First-principles data

Co2Au2InSb (P-6m2) | LDA | electronic density of states near the Fermi level (within about 0.2 eV): 0.887 states/eV per atom | near-E_F spin polarization: -27.92 % | maximum atom-resolved spin moment: 0.361 μ_B
rhombohedral Nb2CSe2 (R-3m) | r2SCAN+rVV10 | electronic density of states near the Fermi level (within about 0.2 eV): 0.210 states/eV per atom
tetragonal Sc4ZrFe5 (P4/mmm) | HSEsol | magnetization M: 0.92 μ_B/atom
Ba2CoNaN (P4/mmm) | PET-OMat-S (machine-learned potential) (remark: without LO-TO splitting) | highest Γ-point phonon frequency: 660 cm^-1